Calculated properties

- reaction SiH$_2$(SiH$_3$)-SiH$_3$ + HF (Si-Si cleavage, aqueous, Si cluster model), with 6 extra explicit water molecules and 1 M etchant, via an associative route: PBE0-D3(BJ)/SMD//B3LYP-D4 (remark: this method missed its lab check) Gibbs free energy barrier at 25 °C (largest rise from the reactants or any preceding minimum) 111.0 kJ/mol, log10 of the reaction rate per bond in 1/s from the Eyring equation at 25 °C with 1 M etchant -6.7
- Si(111):H (1 H per top Si), etch step (*Si)GeCl3 + HF(g) + H2O(g) → *SiH + GeCl3F(g) + H2O(g) (HF breaking the last Ge-Si back bond, with H2O as the proton's relay), periodic slab with a lateral area of 1.15 nm²: HSE06-D3(BJ)//r²SCAN+rVV10 (remark: not checked against measurements) coadsorption energy E$_{coads}$ of both reactant molecules (negative = bound) -0.78 eV, relative energy of the separated products (separated reactants = 0) 0.63 eV, energy of reaction from infinitely separated reactants to surface-bound products prior to desorption 0.06 eV, E$_{des}$ (both gaseous products together) 0.57 eV
- Mo substituting for Ti at the (113) twin boundary in C54 TiSi2, 2.79 solute atoms per nm², with a the shortest axis and c the longest: PBEsol + Landauer transport (remark: the same calculation in r2SCAN missed its lab check on pure metals' clean boundaries; the solute hardly binds there; the solute's site lies off the boundary plane; may not be converged) solute-induced increase in specific grain boundary resistance 0.41 fΩ m², areal resistance 2.07 fΩ m², average electron reflection coefficient 55.4 %, areal Landauer conductance 0.2678 ×10¹⁵ S/m²
- (10-10) surface of AlN with one NH$_2$ group bonded to each outermost aluminum and one hydrogen atom to each outermost nitrogen, band of the umbrella of CH3 bonded to C (mixed with the wag of CH2 bonded to C and N; 4 modes per cell) at the reacting site after the step N-H* + Hf(NEtMe)4 → N-Hf(NEtMe)3* + HNEtMe, lateral cell size 0.9 nm²: r²SCAN+rVV10 (remark: not checked against measurements; noisy force constants; the product may have lower forms) IR intensity per cell from the dynamic dipole normal to the surface 1.1 km/mol
- β-Si$_3$N$_4$(0001) with 6.0 NH$_2$/nm² and 6.0 NH/nm², band of the antisymmetric N-H stretch of NH2 bonded to Hf (the higher in wavenumber of 2 such; one mode per cell) at the reacting site after the step N-H* + N-Hf(NH2)3* → (N)2Hf(NH2)2* + NH3 (earlier: HfCl4 binds at N-H and loses Cl as HCl, then NH3 replaces the grafted group's Cl with NH2, releasing HCl (three times)), lateral cell size 1.5 nm²: r²SCAN+rVV10 (remark: such values missed their lab check in r2SCAN+rVV10; the product may have lower forms) harm. freq. 3594 cm⁻¹, Morse-corrected vibrational frequency 3436 cm⁻¹, harmonic wavenumber ν̃ of the deuterated analogue (D instead of H) 2646 cm⁻¹
- hexagonal zirconium boride in P6/mmm, Ge diffusion by exchange with a vacancy, Zr-site species + V_Zr pair, chemical-potential range cut off by elemental precipitation or spontaneous vacancies, stability against other compounds not imposed: optB86b-vdW on r²SCAN geometries (remark: the same calculation in r2SCAN missed its lab check; may not be converged with the cell's size; diffusion in real samples may be far faster) Q with thermal equilibrium vacancies (Zr-rich limit) 9.22 eV, Q with thermal equilibrium vacancies (B-rich limit) 6.06 eV
- amorphous In-Ga-Zn oxide (In:Ga:Zn = 1:2:1), In atom (neighbours O at 2.16, 2.16, 2.19, 2.24, 2.32 and 2.50 Å; nearest metal Zn at 2.99 Å), defect-free, quenched sample 7: r²SCAN ΔSCF (remark: not checked against measurements; a learned potential made the glass) ΔBE(In 3d) relative to the In mean in the defect-free film 0.60 eV
- double-layer WSSe with AbA BcB stacking order and S-terminated outer surfaces (planes S, W, Se, Se, W, S), 8 GPa pressure applied perpendicular to the layers, first letter is the lowest site, anion sites in capitals: rev-vdW-DF2 (remark: not checked against measurements) calculated VBM–CBM gap 1.12 eV
- supported Au_2 cluster on W(110) with a half-monolayer (2×1) adlayer of O in 3-fold hollows, most favorable adsorption geometry found, cluster unreacted with the surface: DFT-PBEsol (remark: the same calculation in r2SCAN+rVV10 missed its lab check) island binding energy per atom with respect to well-separated adatoms (> 0 if bound) 0.10 eV, detachment energy of one atom to an isolated adatom 0.19 eV, energy per metal atom referenced to the bulk phase of the metal 0.24 eV, mean adsorption energy per atom relative to free atoms (positive = exothermic) 3.49 eV
- zinc substituting for aluminum near the interface of amorphous Al$_2$O$_3$ on amorphous In$_3$GaZn$_2$O$_8$, 2.3 Å from interface 2 in a-Al$_2$O$_3$, coordinated by 4 O: DFT-HSE06 (remark: one site in one model; the glass itself may hold the carrier; this method missed its lab check) E$_t$ − E$_v$ (0/-1), a-In$_3$GaZn$_2$O$_8$ 0.63 eV, thermodynamic transition level (0/-1), energy below the conduction band minimum of amorphous In$_3$GaZn$_2$O$_8$ 1.63 eV, E$_t$ − E$_v$ (0/-1), a-Al$_2$O$_3$ 1.03 eV, thermodynamic transition level (0/-1), energy below the conduction band minimum of amorphous Al$_2$O$_3$ 4.40 eV
- polar orthorhombic (Pca21) HfO2 with Ba on 6.25% of the cation sites and Mo on 6.25% of the cation sites, stress-free, one quasi-random Hf28Ba2Mo2O64 cell: r²SCAN+rVV10 Q$_{Bader}$(Hf), mean 2.73 e
- cubic iridium in Fm-3m, interstitial H paired with Mn substituting for Ir, 108-site cell, d$_{pair}$ = 4.30 Å, 1 host neighbor in common, CN(H–Ir) = 6: DFT-r2SCAN relaxation volume change ΔV$_{rel}$ on pairing 0.0 Å³, max. displacement of a matrix atom 0.06 Å, net Bader charge of manganese 0.99 e, minimum Mn-Ir distance 2.68 Å, off-center displacement of Mn 0.00 Å, net Bader charge of hydrogen 0.00 e
- zinc-blende CdTe in F-43m, F on Te's site next to a vacancy of Cd, charge -1, Cs symmetry, local vibrational mode: the 2nd highest of 2: DFT-r2SCAN proportion of the vibrational mode's kinetic energy localised on the fluorine of the defect 0.62, fraction of the mode's kinetic energy on a Cd atom 2.21 Å from the defect's F atom (larger fraction of 2 such atoms) 0.18, kinetic energy fraction of the mode localized on the smaller contributor of the 2 Cd neighbors at 2.21 Å from the defect F 0.18, angle between ⟨100⟩ and the displacement of the defect F atom 12 °
- gas-phase formation of Al(CH$_3$O)$_2$F and HF from Al(CH$_3$O)F$_2$ and CH$_3$OH by protonolysis: collision-limit rate theory on ωB97M-V//ωB97X-D3(BJ) (remark: this method missed its lab check on rates; no saddle was found, and the real rate may be far lower; the pair may be trapped as a complex) upper bound on log10(k$_∞$/cm³ molecule⁻¹ s⁻¹) at 100 °C -16.5, upper bound on log10(k$_∞$/cm³ molecule⁻¹ s⁻¹) at 200 °C -15.2, upper bound on log10(k$_∞$/cm³ molecule⁻¹ s⁻¹) at 300 °C -14.3, upper bound on log10(k$_∞$/cm³ molecule⁻¹ s⁻¹) at 400 °C -13.7
- magnesium monoxide, substitutional Li impurity at the Mg site adjacent to a substitutional Ga impurity at the Mg site (LiMg–GaMg), charge-state-specific ground-state geometry: DFT-r2SCAN (remark: not checked against measurements) Ω$_{rel}$ at q = 0 -2.0 Å³, lower bound over defect orientations of the formation energy change per unit tensile biaxial strain in the (001) plane, defect charge 0 27 meV/%, largest (most positive or least negative) strain derivative of the formation energy among defect orientations, (001) biaxial tension, q = 0 35 meV/%, strain derivative of the defect formation energy for uniaxial stress along [110] (tensile strain positive), charge state 0, minimum over defect orientations 13 meV/%, strain derivative of the defect formation energy for uniaxial stress along [110] (tensile strain positive), charge state 0, maximum over defect orientations 20 meV/%
- baddeleyite-type hafnium(IV) oxide, substitutional Ta impurity at the Hf site adjacent to a substitutional Sn impurity at the Hf site (TaHf–SnHf), charge state 0, total spin 1/2, approximate point group C1: PBEsol on HSE06 geometries (remark: this charge is never the stable one) total net spin on hafnium atoms 0.09 electrons, total net spin on oxygen atoms 0.49 electrons, total net spin on tin atoms 0.32 electrons, total net spin on tantalum atoms 0.10 electrons
- gallium mononitride, N self-interstitial adjacent to a substitutional Fe impurity at the Ga site (N$_{\mathrm{i}}$–Fe$_{\mathrm{Ga}}$), total magnetic moment 3 μB for q = +1 and 4 μB for q = 0, metastable configuration at q = +1: DD-r²SCAN + one-dimensional multiphonon theory with HSE06 coupling (remark: may be a broken-symmetry spin state; such values missed their lab check badly, and real capture can be far faster) direct nonradiative multiphonon hole capture cross section at room temperature, initial charge state 0 7.6e-21 cm²
- amorphous In-Zn oxide (In:Zn = 1:5), Zn atom (bonded to 4 O at 1.91 to 2.08 Å), defect-free, quenched sample 5: DFT-r2SCAN (remark: such values missed their lab check; a learned potential made the glass) electric quadrupole interaction constant C_Q(⁶⁷Zn) -16.4 MHz, asymmetry parameter of the nuclear quadrupole interaction 0.09
- Sn transport along the Σ9 (221) symmetric [1-10]-tilt grain boundary in face-centered cubic Rh: DFT-PBEsol (remark: the same calculation in r2SCAN missed its lab check) diffusion barrier of the Sn_RhV_Rh pair along [1-10] 1.69 eV, diffusion barrier of the Sn_RhV_Rh pair along [11-4] 2.03 eV, diffusion barrier of the Sn interstitial or interstitialcy along [1-10] 1.00 eV, diffusion barrier of the Sn interstitial or interstitialcy along [11-4] 1.51 eV
- hydroxylated α-cristobalite SiO$_2$(101) (single silanols, 4.9 OH/nm²), surface O atom (bonded to Si, and to Ru of the adsorbate; 0.4 Å below the adsorbate-free surface's top heavy atom) beside the adsorbed product of the step O-Ru(C5H5)* + HCOOH → O-Ru(O2CH)* + CpH (earlier: RuCp2 binds at O-H and loses Cp as CpH), surface coverage 0.61 nm⁻²: HSE06 ΔSCF on r²SCAN+rVV10 geometries (remark: its lab check passed, but had no case like this; the product may have lower forms) O 1s BE (vs. E$_{vac}$ of the adsorbate-free surface, one-point calibration to experiment) 536.36 eV, O 1s core-level shift with respect to the substrate line -1.59 eV
- O vacancy close to the Si(001)/HfO$_2$ interface, 2.7 Å into the amorphous HfO2 from interface 1, the upper (001) face of Si against HfO2, total charge 0, reaction: the O vacancy + H2 → 2 H on its cations: HISS (remark: one path at one site in one model; the start was held apart, and is no minimum; the H2 is bound to the site; not checked against measurements) E$_{IS}$ − E(site⁰) − E(H$_2$, gas) 0.65 eV
- Ru(0001) with 0.25 ML of O in hcp hollows, (2×2), band of the antisymmetric Ti-O stretch of O bonded to three Ru and Ti (mixed with the Ru-O stretch of O bonded to three Ru and Ti; one mode per cell) at the reacting site after the step TiCl4 → TiCl3* + Cl*, lateral cell size 1.0 nm²: rev-vdW-DF2 (remark: such values missed their lab check in r2SCAN+rVV10; the product may have lower forms) harm. freq. 507 cm⁻¹
- TiO$_2$ in non-crystalline form, one N2 molecule, deepest energy well in a single cell, centered 2.24 Å from the closest atom of the undisturbed matrix, with a closest contact of 2.36 Å between N and Ti: rev-vdW-DF2 on r²SCAN+rVV10 geometries (remark: not checked against measurements; a learned potential made the glass; bonds of the glass change) incorporation energy E$_{inc}$ (free-gas reference, negative means bound) 1.30 eV
- aqueous conversion of [Ni(C2H3O2)3(H2O)3]⁻ (octahedral, triplet, ligand bound by 3 carboxyl O) to [Ni(C2H3O2)3(H2O)]⁻ (octahedral, triplet, ligand bound by 5 carboxyl O), balanced by liquid water; ligand, in any protonation state: acetate: ωB97M-V/SMD//B3LYP-D4 with 12 explicit outer waters and a learned potential's vibrations (remark: not checked against measurements; unsure by about 10 kJ/mol) standard ΔG at 25 °C 9.0 kJ/mol
- zinc monoxide, missing Zn atom adjacent to a substitutional In impurity at the Zn site (VZn–InZn), M$_{tot}$ = 2 μ_B at q = +1, M$_{tot}$ = 1 μ_B at q = 0: HSE06 + one-dimensional multiphonon theory (remark: the carrier changes its orbital on the way; such values missed their lab check badly, and real capture can be far faster) direct nonradiative multiphonon hole capture cross section at room temperature, initial charge state 0 1.1e-14 cm², direct nonradiative multiphonon hole capture cross section at T = 150 K, initial charge state 0 1.5e-14 cm², direct nonradiative multiphonon hole capture cross section at T = 450 K, initial charge state 0 8.5e-15 cm², hole trapping coefficient at room temperature via direct multiphonon emission, trap charge state 0 prior to capture 9.4e-08 cm³/s, E$_a$(σ$_p$) near 300 K, q = 0 before capture -0.01 eV
- gaseous RhF3, name: rhodium trifluoride: binary-encounter-Bethe (BEB) theory on G0W0 levels//ωB97X-D3(BJ) (remark: not checked against measurements) k$_{iz}$ (Maxwellian, T$_e$ = 2 eV) 5.9e-17 m³/s, k$_{iz}$ (Maxwellian, T$_e$ = 3 eV) 7.2e-16 m³/s, k$_{iz}$ (Maxwellian, T$_e$ = 5 eV) 6.4e-15 m³/s, k$_{iz}$ (Maxwellian, T$_e$ = 10 eV) 4.3e-14 m³/s
- BaTiO$_3$ perovskite with 2 Nd on Ba sites and 1 barium vacancy per 8 f.u., minimum-energy arrangement found, unstressed, SG P4mm, axes of the pseudocubic cell labeled a ≤ b ≤ c, single domain, T = 0 K, fixed strain: r²SCAN+rVV10 with PBEsol's Born charges and ε∞ (remark: this method missed its lab check; a very soft mode makes the permittivity uncertain along one axis; the cell is polar, so this may be a frozen ferroelectric's response) mean zero-frequency dielectric permittivity ε(0) 750, static dielectric constant ε$_0$ in the a direction 1110, static dielectric constant along b 1110, static dielectric tensor component ε$_{cc}$ 40.9
- am-InGaZnO$_4$, O atom (bonded to 1 In and 2 Ga; 2.86 Å from the defect) at an O vacancy with one H 2.3 Å away (charge -1; as H on metal; the missing O was bonded to 1 In and 2 Ga; the metals nearest to the vacant site are Ga at 1.5 Å, Zn at 1.6 Å, Zn at 2.3 Å, Ga at 2.5 Å and Ga at 3.0 Å): DFT-r2SCAN (remark: such values missed their lab check; a learned potential made the glass; metals trap two of the electrons, and in HSE06 such forms are almost never as stable as charge +1) ¹⁷O NMR quadrupolar coupling parameter C_Q 6.08 MHz, asymmetry parameter of the nuclear quadrupole interaction 0.09
- F-covered Ag(100) at a coverage of 0.8 F atoms/nm², starting from the clean surface, reaction 1/2 F2(g) → F(surface), lateral cell area of 1.33 nm²: RPBE//r²SCAN+rVV10 (remark: r2SCAN+rVV10 missed its lab check) average reaction energy from zero to this coverage -2.33 eV
- cubic boron monophosphide, substitutional Re impurity at the B site (ReB): r²SCAN with HSE06 band edges highest stable charge state 1 e, lowest stable defect charge state 0.00 e
- breaking of the In-O bond in a cluster model of In$_2$O$_3$, In(OH)$_2$(H$_2$O)-OIn(OH)$_2$(H$_2$O), by aqueous H$_2$O$_2$ along a pathway that preserves the latter's O-O bond, 3 additional explicit H₂O, etchant at 1 mol L⁻¹, path starting with binding of the new group at the metal center: r²SCAN-D4/SMD//B3LYP-D4 (remark: this method missed its lab check; the metal has fewer neighbors than in many solids, so may react far more easily than its film; the metal may hold too few waters; ωB97M-V's barriers on metals are below measured ones; forms with a further bridge, which can be much lower, were left out) log10 of the reaction rate per bond in 1/s from the Eyring equation at 25 °C with 1 M etchant 6.3
- the aqueous cleavage of the Ge-Cl bond of Ge(OH)3-Cl by HCl, 3 further explicit waters, etchant at 1 mol/L, its parts already together, associative path: B3LYP-D4/C-PCM (remark: this method missed its lab check) free energy difference at 25 °C between the two points that fix the ωB97M-V barrier (upper minus lower) 19.6 kJ/mol